First-principles data

formula	space group	case	functional	remark	result
W3SnS4Se4	Pmm2	-	vdW-DF-cx	-	mean density of states in a window of roughly ±0.4 eV centred on E_F 0.228 states/eV per atom
Mg3Cu2O4Cl2	I4/mmm	P = 12 GPa	revTPSS	-	mean density of states in a window of roughly ±0.4 eV centred on E_F 0.141 states/eV per atom
Zr4V4W3Re	C2/m	+2% uniaxial deformation along [100]	PBE	doubtful	mean density of states in a window of roughly ±0.4 eV centred on E_F 0.967 states/eV per atom
NbMo	Pm-3m	-	rev-vdW-DF2	-	mean density of states in a window of roughly ±0.4 eV centred on E_F 0.649 states/eV per atom
CuAl5	P-3m1	-1.5% uniaxial deformation along [0001]	r²SCAN	-	mean density of states in a window of roughly ±0.4 eV centred on E_F 0.337 states/eV per atom; stress along the uniaxial loading direction (positive for tension) -2.271 GPa
ordered Ta0.5Nb0.5N	P-6	-	rSCAN	doubtful	mean density of states in a window of roughly ±0.4 eV centred on E_F 0.116 states/eV per atom
PtBiSb	R3	-1.5% biaxial strain in the (0001) plane, other dimensions held	PBE	-	mean density of states in a window of roughly ±0.4 eV centred on E_F 0.301 states/eV per atom; total energy per atom referenced to zero strain 7.044 meV per atom; mean biaxial stress (tension positive) -3.274 GPa
MoPt2Si3	Pmc21	-	LDA	-	mean density of states in a window of roughly ±0.4 eV centred on E_F 0.225 states/eV per atom